Simulation summary

Task: estimate the rev-vdW-DF2//r²SCAN+rVV10 result for clean beta-phase Si3N4(0001) substrate after H2S adsorption (coverage 0.67 per nm², reacted: split into SH (on Si) and H (on N), 1 S-H bond opened) (remark: not checked against measurements; the surface is metastable, as it has a lower form; other products may be lower).
Answer: adsorption energy with surface reaction, referenced to the gas-phase molecule (exothermic negative) -3.11 eV

Q: What does PBEsol ΔSCF on r²SCAN+rVV10 geometries give for an O atom (in CH3O2S; bonded to S, and to Co of the surface) of reacted MeSO3H (split into CH3O2S (on Co) and OH (on Co)) on adsorbate-free Co(0001) (coverage 1.19 per nm²) (remark: not checked against measurements; other products may be lower)?
A: The core-level O 1s binding-energy shift (relative to O bonded to S in gaseous MeSO3H, after adding the adsorbate-free surface's work function) is -2.39 eV.

Q: What does r²SCAN+rVV10 give for the band of the symmetric Mo-O stretch of O bonded to three Mo (mixed with the motion of the slab's own bonds; 8 modes per cell) on Mo(110), with half a layer of O in threefold hollows (2×1) (1.1 nm² cell) (remark: such values missed their lab check in r2SCAN+rVV10)?
A: The harmonic wave number of the lowest-energy mode in the band is 543 cm⁻¹ and the highest harmonic frequency in the band is 600 cm⁻¹.

Q: What does harmonic transition-state theory on RPBE//rev-vdW-DF2 give for the decomposition of SiH2I* into SiHI* and H* over Si/Ti-terminated TiSi2(131) in the C54 phase (lattice constants ordered a < b < c) (remark: the barrier may be too low, as DFT didn't follow the whole path)?
A: The log10 of the forward rate coefficient in s⁻¹ at 200 °C is 8.1, the log10 of the forward rate coefficient in s⁻¹ at 300 °C is 8.9, the log10 of the forward rate coefficient in s⁻¹ at 400 °C is 9.5 and the log₁₀(k_−1/s⁻¹), reverse step, per site with θ = 1 for each reacting adsorbate, T = 300 °C is 7.2.

Task: estimate the r²SCAN result for an O atom (bonded to 1 In, 1 Ga and 1 Zn; 3.76 Å from the defect) at an O vacancy (charge +2; the missing O was bonded to 1 In and 2 Zn; nearest metals Zn at 2.6 Å, Zn at 2.7 Å, In at 3.1 Å, Zn at 3.5 Å and Ga at 3.6 Å) in amorphous InGaZnO4 (cooled at 270 K/ps) (remark: not checked against measurements; a learned potential made the glass; includes a lasting rearrangement of the glass; without the cell's charged background, about 0.2 eV higher per unit of positive charge; with the core hole its sign may differ).
Answer: initial-state O 1s core-level binding energy shift relative to the O average in the defect-free film -0.20 eV and initial-state oxygen 1s core-electron binding energy minus that of the same atom without the defect -0.14 eV

Q: What does rev-vdW-DF2 give for the surface reaction Rh(CH3CH(CH2)CH3)(CO)2(ads) → Rh(CO)2(ads) + CH3CH(CH2)CH3(ads) on RhAl(110) with mixed Al/Rh termination?
A: The Rh–C distance in the transition state, breaking bond is 2.48 Å, the ν‡ (magnitude of the imaginary frequency, fixed slab) is 108 cm⁻¹, the net adsorbate charge at the transition state from Bader analysis is -1.50 e and the zero-point vibrational energy correction to the forward reaction barrier is -0.10 eV.

Task: estimate the r²SCAN+rVV10 result for one NH3 molecule in low-k organosilicate glass (SiCOH) with a 2:3 CH3:Si ratio (Si27C18O45H54 supercell) (at one cell's bottleneck, centred 2.18 Å from the nearest atom of the undisturbed glass, closest contact H to H 2.12 Å, at the transition state) (remark: the glass is a bond-switching model).
Answer: QTAIM charge of the molecule 0.00 e, longest intramolecular bond length 1.019 Å, greatest distance moved by any atom of the glass 0.84 Å and host strain energy 0.11 eV

Q: What does RPBE-D3//r²SCAN+rVV10 give for adsorbed Si2H6 on a fluorinated monoclinic HfO2 (-111) surface carrying 18.3 F atoms per nm² (coverage 0.76 per nm², intact) (remark: not checked against measurements; the surface is metastable, as it has a lower form)?
A: The adsorption energy E_ads (negative = exothermic) is -0.26 eV.

Q: What does r²SCAN + T-matrix and Boltzmann transport give for a vacancy on the O sublattice of B4 ZnO (neutral, averaged over directions) (remark: this method missed its lab check; a lower structure may have been missed; this charge state may not be the stable one)?
A: The kL (300 K, defect conc. 1e17 cm⁻³) is 48.1 W/(m K), the κL at 300 K with 1 × 10¹⁸ defects/cm³ is 47.8 W/(m K), the lattice thermal conductivity at 300 K for a defect concentration of 1 × 10¹⁹ cm⁻³ is 45.3 W/(m K), the 300 K lattice thermal conductivity at a defect density of 1E20 cm-3 is 33.4 W/(m K) and the κ_lat(300 K) at a defect concentration of 1×10²¹ cm⁻³ is 15.0 W/(m K).

Task: estimate the HSE06 on r²SCAN geometries result for an In atom (bonded to 6 O; 3.95 Å from the defect) at an O vacancy holding one H (charge -1; as H on metal; the missing O was bonded to 2 In and 1 Ga; nearest metals In at 1.4 Å, In at 1.9 Å, Ga at 2.2 Å, In at 3.4 Å and In at 3.4 Å) in amorphous In-Ga oxide (In:Ga = 2:1) (remark: such values missed their lab check, which had only other elements; a learned potential made the glass; metals trap two of the electrons, and in HSE06 such forms are almost never as stable as charge +1; the sign means little, as η is near 1).
Answer: ¹¹⁵In quadrupolar coupling constant C_Q 194 MHz

Q: What does PBEsol on r²SCAN geometries give for an added Ru atom in hydrogenated amorphous silicon carbide with 42% H (SiC:H) (charge 0, mean over cells) (remark: not checked against measurements; the glass is a bond-switching model)?
A: The barrier to diffuse 10 Å from its lowest-energy site is 3.84 eV.

Task: estimate the r²SCAN result for an N dangling bond bonded to three Ga, close to the interface of SiO2 on polar Al0.25Ga0.75N faces (0.9 Å into the Al0.25Ga0.75N from interface 2, the N face, (000-1), of Al0.25Ga0.75N against SiO2, total charge 0, reaction: N• + H2 → N-H + H) (remark: one path at one site in one model; not checked against measurements).
Answer: initial-state energy relative to the isolated neutral dangling bond and gas-phase H2 -0.04 eV, ΔEFS vs. DB⁰ + H2(g) -0.35 eV and total-energy change from separated reactants to separated products -0.23 eV

Q: What does RPBE give for Mo substituting for Si at the (114)[1-10] symmetric tilt grain boundary in C11b MoSi2 (one antisite atom per 0.81 nm²) (remark: not checked against measurements)?
A: The segregation energy at the most stable site, relative to a substitutional site in bulk MoSi2 (negative = favorable segregation) is -3.07 eV.

Q: What does r²SCAN+rVV10 give for GeEt4 adsorbed on bare Cu(111) (coverage 0.67 per nm², intact)?
A: The shortest bond from adsorbate H to surface Cu is 2.14 Å and the largest Δr(C–H) upon adsorption is 0.016 Å.

Q: What does r²SCAN+rVV10 give for a 2-atom Ir cluster on bare ZrN(100) (lowest flat-lying form)?
A: The r_min(Ir-Ir) within the cluster is 2.64 Å, the closest contact with a surface N atom is 1.97 Å, the total Bader charge of the cluster is -1.56 e, the total Hirshfeld spin moment of the cluster is 0.6 Bohr magnetons and the adhesion energy of the cluster to the support, without cluster relaxation energy (positive = attractive) is 9.04 eV.

Task: estimate the r²SCAN+rVV10 result for Cl2 adsorbed on Ru(0001), with a quarter layer of O in hcp hollows (2×2) (coverage 0.99 per nm², intact) (remark: a lower site may have been missed; at best metastable, as a reacted form is lower in r2SCAN+rVV10).
Answer: minimum nonbonded Cl(ads)···O(surf) distance 2.57 Å and largest-magnitude change in Cl-Cl bond length on adsorption (signed) 0.020 Å

Q: What does harmonic transition-state theory on rev-vdW-DF2 give for the bond-breaking step that turns adsorbed TiI4 into adsorbed TiI3 plus iodine adatom on Si/Ti-terminated Ti5Si3(0001) (remark: this method missed its lab check on barriers; the program warned about an electronic state; the barrier may be far too high, as the path may not begin at the reactant's lowest pose; it probably has a faster way to split)?
A: The log10 of the forward rate coefficient in s⁻¹ at 200 °C is 4.0, the log10 of the forward rate coefficient in s⁻¹ at 300 °C is 5.5, the log10 of the forward rate coefficient in s⁻¹ at 400 °C is 6.5, the log₁₀(k_−1/s⁻¹), reverse step, per site with θ = 1 for each reacting adsorbate, T = 300 °C is -13.8 and the log10 of the probability of reaction per surface impingement from the gas at 300 °C is 0.0.

Q: What does r²SCAN with semicore states give for an In atom (bonded to 5 O at 2.05 to 2.44 Å) in amorphous In-Ga-Zn oxide (In:Ga:Zn = 5:1:6) (defect-free, quenched sample 2) (remark: such values missed their lab check, which had only other elements; a learned potential made the glass)?
A: The ¹¹⁵In quadrupolar coupling constant C_Q is 287 MHz.

Task: estimate the r²SCAN on r²SCAN+rVV10 geometries result for a free-standing (-111) slab of monoclinic (P21/c) Hf0.5Zr0.5O2 with 5 cation layers (Hf and Zr in alternate planes, with 2 H2O taken up on each face per 44 Å² cell) (remark: not checked against measurements).
Answer: relative energy ΔE taking the bulk m-phase (P21/c) and isolated H2O at 0 K as zero 58.0 meV per cation

Q: What does scalar-relativistic r²SCAN give for an isolated neutral Mo–Pd atom pair (lowest electronic state found)?
A: The highest occupied orbital eigenvalue εH at 1.3 Å is -3.69 eV, the highest occupied orbital eigenvalue εH at 1.4 Å is -3.75 eV, the highest occupied orbital eigenvalue εH at 1.5 Å is -3.81 eV, the highest occupied orbital eigenvalue εH at 1.6 Å is -3.99 eV, the highest occupied orbital eigenvalue εH at 1.8 Å is -3.65 eV and the highest occupied orbital eigenvalue εH at 2 Å is -4.11 eV.

Q: What does r²SCAN+rVV10 give for the reaction Si-N + H2 → Si-H + H-N of one molecule with one Si-N bond in hydrogenated amorphous silicon carbonitride (SiCN:H) with 39% H (modelled as Si36N22C28H54) (at one 1.79 Å bond picked for a low transition state, with the attacked Si bonded to 1 N and 3 C, and the leaving N to 3 Si at angles of 106° and 115° to the bond) (remark: the glass is a bond-switching model; other bonds change too; the highest of 2 saddles; rough, as the saddle's unstable mode wasn't resolved)?
A: The zero-point energy correction to the transition-state energy relative to the free gas and the empty glass is 0.23 eV.

Task: estimate the HSE06 on r²SCAN+rVV10 geometries result for C in place of N at the 180° domain wall on (10-10) in wurtzite AlN (the zigzag inversion boundary IDB*, at +2% biaxial strain across the polar axis, charge -1, one defect per 93 Å² of wall, wall moving held flat) (remark: not checked against measurements; uncorrected for its images' field, which can attract the wall).
Answer: activation energy of the single wall step that crosses the defect, taken in the easier direction 2.351 eV, Ea for the wall step through the defect, harder direction 2.392 eV, largest overall uphill energy for the domain wall to get past the defect, easier of the two directions 2.541 eV and overall energy barrier for the domain wall to pass the defect, harder direction 2.563 eV

Q: What does r²SCAN with half a core hole give for an O atom (neighbours Zn at 1.91 Å (which has 4 O), Zn at 1.93 Å (4 O), Zn at 2.02 Å (3 O), Zn at 2.14 Å (3 O); 2.83 Å from the defect) at an O vacancy (charge 0; the missing O was bonded to 4 Zn; nearest metals Zn at 1.7 Å, Zn at 1.9 Å, Zn at 1.9 Å, Zn at 3.0 Å and In at 3.4 Å) in amorphous In-Ga-Zn oxide (In:Ga:Zn = 1:1:4) (1 eV broadening, energy scale calibrated to ZnO's measured peak) (remark: such values missed their lab check; a learned potential made the glass)?
A: The O K-edge absorption onset at a cross section of 0.25 Mb is 531.37 eV, the O K-edge absorption centroid position in the 528–548 eV window is 538.72 eV, the O K-edge NEXAFS peak position (1st of 2) is 536.1 eV and the hν at the 2nd of 2 O K-edge absorption maxima is 542.8 eV.

Q: What does RPBE//r²SCAN+rVV10 give for the reaction Br* + H* → HBr(g) (recombinative desorption) at two neighbouring atoms of a step's edge (Si-Br and Ge-H) on Si(001)-(2×1):H surface with SB steps of the nonrebonded type, bare only at the reaction site (4.73 nm² cell) (remark: r2SCAN+rVV10 missed its lab check on barriers; a spin crossing wasn't calculated; a state with two lone dangling bonds may have a lower, spin-polarized form; its electronic state is in doubt; no saddle was found)?
A: The energy barrier is 2.22 eV.

Task: estimate the DD-RSH-CAM result for interstitial Ni in α-GeSe [Pnma].
Answer: nearest-neighbor Ni-Ge distance (charge state +2) 2.42 Å, nearest-neighbor Ni-Ge distance (charge state +1) 2.29 Å and nearest-neighbor Ni-Ge distance (charge state 0) 2.36 Å

Task: estimate the LDA result for Pca21-phase Hf0.5Zr0.5O2 doped with 12.5% Al and 6.25% Ge (cation-site basis) and containing 3.12% compensating O vacancies (O-site basis) (stress-free, one quasi-random Hf13Zr13Al4Ge2O62 cell, uniform polarization reversal with the polar and spacer layers swapping roles) (remark: not checked against measurements; the polar phase is strongly distorted).
Answer: end-point energy difference of the switching path (final minus initial) at fixed dopant arrangement -29.4 meV per formula unit and Ps along c (ΔP/2) 38.1 μC/cm²

Task: estimate the HSE06 result for Cu_Si in α-quartz SiO2 (charge -2, spin 1/2, about C2 symmetry, nucleus: Cu with 4 O at 1.87 to 1.93 Å, part of the defect and with the most spin) (remark: transition-metal guests' couplings missed their lab check; much of the isotropic part may be the PAW potential's error; the orbital term is left out, and may be large).
Answer: smallest-magnitude principal value of the ⁶³Cu hyperfine tensor -59.6 MHz, principal copper-63 hyperfine component of intermediate magnitude 205 MHz, largest-magnitude principal ⁶³Cu HFCC -784 MHz and core spin-polarization contribution to A_iso(⁶³Cu) -252 MHz

Task: estimate the scalar-relativistic r²SCAN result for an isolated neutral Al–Pd atom pair (lowest electronic state found).
Answer: highest occupied orbital eigenvalue εH at 1.1 Å -3.59 eV, highest occupied orbital eigenvalue εH at 1.2 Å -3.59 eV, highest occupied orbital eigenvalue εH at 1.3 Å -3.67 eV, highest occupied orbital eigenvalue εH at 1.4 Å -3.79 eV, highest occupied orbital eigenvalue εH at 1.5 Å -3.90 eV and highest occupied orbital eigenvalue εH at 1.6 Å -3.99 eV

Task: estimate the ωB97X-D3(BJ) result for the silylation channel of the gas-phase Zn(C2H5)2 + SiH2Cl2 reaction leading to Zn(SiHCl2)(C2H5) + C2H6.
Answer: activation entropy ΔS‡ at 298 K and 1 bar for the singlet pathway from isolated reactants -164.6 J/(mol K) and zero-point energy correction to the activation enthalpy from separated reactants (singlet pathway) -6.0 kJ mol⁻¹

Q: What does HSE06 on r²SCAN+rVV10 geometries give for layered hexagonal AlN doped with 45.8 cat% Sc, held flat (stress-free, one quasi-random Al26Sc22N48 cell) (remark: not checked against measurements)?
A: The VBM relative to wurtzite, aligned at the anions is 1.15 eV and the shift of the conduction band minimum from its wurtzite-phase value, referenced to the anions is -0.57 eV.

Q: What does rev-vdW-DF2 give for cyclo[C(CH2CH3)(SiI2)CHCHCHCH]* → cyclo[C(CH2CH3)(SiI)CHCHCHCH]* + I* on Ni-terminated δ-Ni2Si(100) (axes b < a < c)?
A: The Si–I distance in the transition state, breaking bond is 3.18 Å, the ν‡ (magnitude of the imaginary frequency, fixed slab) is 33 cm⁻¹, the net adsorbate charge at the transition state from Bader analysis is -0.10 e and the zero-point vibrational energy correction to the forward reaction barrier is -0.01 eV.

Task: estimate the rev-vdW-DF2//r²SCAN+rVV10 result for the reaction Al(CH3)3(g) → Al(CH3)2* + CH3* (dissociative adsorption; Al(CH3)2 goes to the As atom and CH3 to the Ga atom) at the two atoms of one dimer (bare Ga and bare As) on clean GaAs(001)-c(4×4)α (the dimer is the middle one of its block, 1.28 nm² cell) (remark: r2SCAN+rVV10 missed its lab check on barriers).
Answer: Ea from the adsorbed state 0.05 eV, apparent barrier referenced to separated reactants -0.65 eV, ΔE‡_rev 0.38 eV and energetic span of the reaction path (largest rise from any state to a later one) 0.05 eV